| compound | space group | case | method | remark | result |
|---|---|---|---|---|---|
| tetragonal RbAgS | P4/nmm | - | DFT-PBEsol | doubtful | static dielectric constant 15.4 |
| tetragonal MgZnSe$_2$ | P$\bar{4}$m2 | - | DFT-PBEsol | without LO-TO splitting | highest zone-center phonon frequency 303 cm⁻¹ |
| orthorhombic BaCaAg$_2$Sn$_2$ | Imm2 | -1.5% biaxial strain in the (100) plane | DFT (r2SCAN) | without LO-TO splitting | highest zone-center phonon frequency 158 cm⁻¹ |
| Cd2Hg2ZnS5 | I-4m2 | -0.5% biaxial strain in the (001) plane | DFT (r2SCAN) | - | calculated smallest direct gap 0.878 eV |